With SG4, we obtain for Nb8Co12GaSiGe2 in P3m1 (remark: doubtful: it includes the strain energy of another functional's geometry) an energy of mixing from Nb4Co6SiGe and Nb4Co6GaGe in the P-6m2 structure of -0.300 meV/atom.